Calculated properties

Formula & System & Method & Remark & Result \\
\hline
Ru at one Si site 5.4 Å deep in the Si-terminated C49-TiSi2(021) slab & axes a < c < b & BEEF-vdW on rescaled rev-vdW-DF2 geometries & the same calculation in rev-vdW-DF2 missed its lab check on pure metals; the real surface would probably be partly covered by its own adatoms & substitution energy (Ru taken from solid Ru, Si returned to solid Si) 1.16 eV \\
one Mg atom filling a single Ni vacancy 1.4 Å beneath the Al-terminated (100) facet of NiAl & - & RPBE on rescaled rev-vdW-DF2 geometries & the same calculation in rev-vdW-DF2 missed its lab check on pure metals; the clean slab may be magnetic & substitution energy (Mg taken from solid Mg, Ni returned to ferromagnetic solid Ni) 1.83 eV \\